Zr4Se2Te3S3 [Cm] / LAK (remark: doubtful: it includes the strain energy of another functional's geometry) / E_form -1.39 eV/atom
FeGeOS [P212121] / DFT-LDA (remark: doubtful: it includes the strain energy of another functional's geometry) / E_form -0.82 eV/atom